* CrP2 (C2/m), (100) surface, 10.6 Å film: r2SCAN meta-GGA N(E) within ~0.2 eV of EF 0.397 states/eV per atom
* cubic TiPdCuIn (F-43m), (110) slab, 4.4 Å thick: DFT-LDA N(E) within ~0.2 eV of EF 0.925 states/eV per atom